First-principles data

Crystal & Symmetry & Case & Theory & Remark & Result \\
\hline
hexagonal Hf$_{3}$Ru$_{3}$As$_{2}$P & P$\bar{6}$ & +3% equibiaxial strain in (11$\bar{2}$0) & GGA-PBEsol & doubtful & strain energy E$_{s}$ 29.21 meV per atom \\
κ-Fe$_{3}$AlC & Pm$\bar{3}$m & - & GGA-PBEsol & doubtful & magnetic moment per atom 0.31 Bohr magnetons per atom \\
MnFe2Ni9 & P4/mmm & +1.5% biaxial strain in the (110) plane & MEAM (force field) & - & strain energy E$_{s}$ 5.196 meV per atom; average in-plane stress (tensile positive) 4.846 GPa \\
tetragonal TaAs & I4$_{1}$md & - & PET-OMat-S (machine-learned potential) & - & volume 17.6 Å³ per atom \\
rhombohedral CdZnGe$_{2}$O$_{6}$ & R3 & at the lattice parameters of CdZnSn$_{2}$O$_{6}$ & HSE06@PBE & - & computed energy gap 2.41 eV \\
monoclinic GdSc$_{3}$O$_{6}$ & Cm & - & MACE-MPA-0 (machine-learned potential) & without LO-TO splitting & highest Γ-point phonon frequency 632 1/cm \\
SbB6N7 & Fmm2 & - & PET-OMat-S+D3(BJ) (machine-learned potential) & - & volume 10.2 Å³ per atom \\
rutile WO2 & P42/mnm & - & GGA-PBE & - & N(E) within ~0.2 eV of E$_{F}$ 0.261 states/eV per atom \\